| formula | system | functional | remark | result |
|---|---|---|---|---|
| silicon (100) surface in the 2×1 reconstruction with one hydrogen atom bonded to each dimer atom | surface Si atom (bonded to 3 Si, and to Hf of the adsorbate; level with the adsorbate-free surface's top heavy atom) beside the adsorbed product of the step Si-H* + HfCl4 → Si-HfCl3* + HCl, θ = 0.85 nm⁻² | PBEsol ΔSCF on r2SCAN+rVV10 geometries | its lab check passed, but had no case like this; the product may have lower forms | binding energy E_b of the silicon 2p3/2 level with respect to the vacuum level of the surface without adsorbates (calibrated to one measured line) 103.81 eV; ΔE_B(Si 2p3/2) relative to the substrate line -0.18 eV |
| an O vacancy with added N near the interface of amorphous HfO2 on amorphous InGaZn4O7 | 1.0 Å into the amorphous HfO2 from interface 1 | DFT-HSE06 | one site in one model | total spin magnetic moment (q = +2) 1 Bohr magnetons; length of the shortest bond formed by the N atom, with O, charge state +2 1.347 Å; IAO partial charge on N (charge state +2) -0.51 e; maximum on-site spin moment from Hirshfeld partitioning, on N, charge state +2 0.60 Bohr magnetons |